Computed values

compound & space group & system & theory & remark & result \\
\hline
orthorhombic Hf3GaN & Cmcm & (130)-oriented surface & RPBE & - & adsorption energy of CO by RPBE -2.20 eV \\
monoclinic GePN3 & Cc & - & derived from HSE06, and from the study of self-trapping (r2SCAN, with the carrier's self-interaction removed), with any spin-orbit correction & - & theoretical band gap, with any spin-orbit shift, less the depth of the self-trapped hole's level 4.09 eV \\
perovskite LaPdO3 & - & - & r2SCAN+rVV10 & - & magnetic moment 0.00 μB per atom \\
Ti4NbSiSb2 & I4/mcm & (001) surface, slab: large & r2SCAN & - & adsorption energy of F by r2SCAN -2.35 eV \\
tetragonal Tl24HgZn7Cl40 & I-4m2 & - & HSEsol & - & formation energy -1.12 eV per atom \\
CsBC2F8 & P21/m & (001) surface & r2SCAN & - & ionization energy 7.73 eV \\
hexagonal Sc3IrAl3Si2 & P-62m & - & r2SCAN & - & shear modulus 89 GPa; Young's modulus 214 GPa \\
monoclinic Ag2CdGeTe2Se2 & C2 & - & r2SCAN+rVV10 & - & theoretical band gap 0.33 eV \\
cubic Ca3Ir4Ge4 & I-43m & (310)-oriented surface & r2SCAN & perhaps lowered by a distortion & surface energy 1.35 J/m² \\
orthorhombic Ca2GeO4 & Pnma & Mg interstitial (Mg_i) & r2SCAN, against HSE06's band edges & - & defect's donor level, below the conduction-band bottom 1.68 eV; defect's deepest level, from the nearer band edge 1.68 eV \\
tetragonal Sr3ZrO5 & I4/mcm & - & r2SCAN+rVV10 & - & shear modulus 38 GPa; Young's modulus 98 GPa \\
ZrNi5B2 & Immm & - & r2SCAN & - & bulk modulus 238 GPa \\
LiZnPS4 & I-4 & - & r2SCAN & - & magnetic moment 0.00 μB per atom \\
rhombohedral RbMn4S8 & R-3m & - & r2SCAN & - & density 2.83 g/cm³; energy above competing phases -21 meV/atom; cohesive energy 3.80 eV/atom; states at Fermi level 0.27 per eV per atom \\
tetragonal MgTiRh & P4/nmm & - & r2SCAN & - & formation energy -0.60 eV per atom \\
monoclinic Ba5Nb2O9(O2) & C2/c & - & r2SCAN+rVV10 & - & volume 15.9 Å³ per atom \\
trigonal In2Te & P-3m1 & - & r2SCAN+rVV10 & - & volume 30.3 Å³ per atom \\
orthorhombic Ca3Ag3Zn8 & Immm & (100)-oriented surface & r2SCAN+rVV10 & - & surface energy 1.17 J/m² \\
hexagonal Mg15Cd & P-6m2 & - & r2SCAN & - & shear modulus 24 GPa; Young's modulus 60 GPa \\
hexagonal MoN2 & P-6m2 & O on the N site (O_N) & r2SCAN, against HSE06's band edges & - & dopant donor level below the conduction-band bottom 0.62 eV; defect's deepest level, from the nearer band edge 0.62 eV; defect's acceptor level, above the valence-band top 0.96 eV \\
trigonal BaSr2O3 & P-3m1 & (10-12)-oriented surface & the study of adsorption in HSE06+D4 (starting from r2SCAN's structures) & - & adsorption energy of F by HSE06+D4 0.464 eV \\
triclinic InSe3 & P1 & - & r2SCAN & - & density 4.78 g/cm³; energy above competing phases 56 meV/atom; cohesive energy 2.87 eV/atom \\
matlockite-type BaIF & P4/nmm & - & r2SCAN+rVV10 & - & magnetic moment 0.00 μB per atom \\
monoclinic BiScS2 & C2/c & - & HSE06 & - & theoretical band gap 0.00 eV \\